{"formula": "monoclinic rubidium palladium fluoride (Rb3PdF6)", "sg": "No. 14", "xc": "r2SCAN meta-GGA", "ΔH_f [eV atom⁻¹]": -2.44}
{"formula": "triclinic C14H18N2O3S", "sg": "No. 2", "xc": "r2SCAN+rVV10 shifted to the HSE06 gap", "long-wavelength refractive index": 1.75, "optical permittivity ε_opt": 3.06, "optical constant n at 589 nm": 1.81, "optical birefringence (λ → ∞)": 0.365, "birefringence Δn at 589 nm": 0.439, "Abbe number": 16}
{"formula": "trigonal DyHoGeCl2", "sg": "No. 156", "xc": "r2SCAN+rVV10", "hole effective mass in the ab plane [mₑ]": 0.65, "m_h* (∥ c) [mₑ]": 16}
{"formula": "triclinic rubidium potassium tin sulfide (RbKSnS3)", "sg": "No. 2", "xc": "r2SCAN+rVV10", "average atomic basin volume of rubidium from Bader analysis [Å^3]": 29.0, "average atomic basin volume of potassium from Bader analysis [Å^3]": 22.0, "average atomic basin volume of tin from Bader analysis [Å^3]": 18.8, "average atomic basin volume of sulfur from Bader analysis [Å^3]": 38.0}
{"formula": "Ba2Pa(SH)S4", "sg": "Cmc21", "xc": "r2SCAN+rVV10 shifted to the HSE06 gap", "long-wavelength refractive index": 2.35, "optical permittivity ε_opt": 5.53, "optical constant n at 589 nm": 2.53, "optical birefringence (λ → ∞)": 0.200, "birefringence Δn at 589 nm": 0.259, "photon energy at which the direct absorption coefficient reaches 1 μm⁻¹ [eV]": 2.63}
{"formula": "orthorhombic calcium silver protactinium sulfide (CaAgPaS4)", "sg": "No. 74", "xc": "r2SCAN+rVV10", "average atomic basin volume of silver from Bader analysis [Å^3]": 23.6, "average atomic basin volume of calcium from Bader analysis [Å^3]": 13.1, "average atomic basin volume of protactinium from Bader analysis [Å^3]": 18.9, "average atomic basin volume of sulfur from Bader analysis [Å^3]": 30.3}
{"formula": "tetragonal In2TeSe", "sg": "No. 141", "xc": "HSE06 hybrid DFT", "bandgap calculated with spin–orbit coupling (SOC) [eV]": 0.00}
{"formula": "monoclinic KLaMnWO6", "sg": "No. 4", "xc": "r2SCAN+U", "3d-projected electron count per Mn site in the occupied bands": 5.1, "VBM-referenced center of mass of the occupied Mn 3d partial DOS [eV]": -2.18, "5d-projected electron count per W site in the occupied bands": 3.0, "VBM-referenced center of mass of the occupied W 5d partial DOS [eV]": -5.30, "2p-projected electron count per O site in the occupied bands": 4.9, "VBM-referenced center of mass of the occupied O 2p partial DOS [eV]": -3.36}
{"formula": "orthorhombic intermetallic CaMgAuIn", "sg": "No. 38", "xc": "r2SCAN meta-GGA", "computed band gap [eV]": 0.00}
{"formula": "tetragonal intermetallic ScVRu2", "sg": "No. 123", "xc": "r2SCAN meta-GGA", "average atomic basin volume of scandium from Bader analysis [Å^3]": 9.1, "average atomic basin volume of vanadium from Bader analysis [Å^3]": 10.4, "average atomic basin volume of ruthenium from Bader analysis [Å^3]": 19.6}
{"formula": "MgFeO3", "sg": "R-3", "xc": "r2SCAN+U", "mean atomic volume [Å³/atom]": 10.0}
{"formula": "orthorhombic magnesium palladium phosphide (Mg2Pd5P)", "sg": "No. 55", "xc": "r2SCAN meta-GGA", "V_zz(Mg) [×10²¹ V/m²]": 0.68, "Mg quadrupolar asymmetry parameter η_Q": 0.49, "size of the Mg NMR quadrupolar coupling C_Q [MHz]": 3.25, "maximum magnesium nuclear quadrupole resonance (NQR) frequency [MHz]": 0.934, "V_zz(P) [×10²¹ V/m²]": 3.20, "P quadrupolar asymmetry parameter η_Q": 0.43}
{"formula": "tetragonal intermetallic ZrCoIn5", "sg": "No. 123", "xc": "r2SCAN meta-GGA", "plasma energy ħω_p [eV]": 4.38, "root-mean-square Fermi velocity [×10⁵ m/s]": 6.20, "ρ_0λ product [×10⁻¹⁶ Ω m²]": 17.1, "min. plasma freq. [eV]": 3.21, "max. plasma freq. [eV]": 4.87, "product of bulk resistivity and mean free path (ρ_0λ) along the optimal axis [×10⁻¹⁶ Ω m²]": 14.4}
{"formula": "hexagonal Ga3O3N", "sg": "No. 174", "xc": "r2SCAN meta-GGA", "shear modulus [GPa]": 45.8, "E [GPa]": 125, "Poisson's ratio": 0.36, "density [g/cm3]": 4.98, "bulk modulus B [GPa]": 149, "universal elastic anisotropy index": 0.65}
{"formula": "Fe2TaS3", "sg": "P21/m", "xc": "r2SCAN+rVV10", "C11 [GPa]": 44.1, "C12 [GPa]": 21.0, "C13 [GPa]": 35.2, "C22 [GPa]": 110, "C23 [GPa]": 39.5, "C33 [GPa]": 109}
{"formula": "TlAg3F7", "sg": "Cm", "xc": "r2SCAN meta-GGA", "D(E_F) with spin-orbit interaction [per eV per atom]": 0.24}